First-principles data

We ran HISS on an N vacancy near the interface of Si3N4 on the polar faces of GaN (3.9 Å into the GaN from interface 1, the Ga face, (0001), of GaN against Si3N4, at a site bonded to 4 Ga) (remark: one site in one model; a metastable level in HSE06; the same calculation in HSE06 missed its lab check) and found that its ε(+3/+2) − E_VBM, GaN is 0.91 eV and its ε(+2/+1) − E_VBM, GaN is 0.83 eV.

When interstitial H near the interface of SiO2 on the polar faces of GaN (0.1 Å into the amorphous SiO2 from interface 2, the N face, (000-1), of GaN against SiO2, bonded to 1 N at charge +1, bonded to 1 Si at charge -1) is calculated with TASK (remark: one site in one model; one charge is only metastable; the H stays a proton, with its electrons on the stack's own atoms; the same calculation in HSE06 missed its lab check), the ε(+1/0) − E_VBM, GaN is 3.83 eV.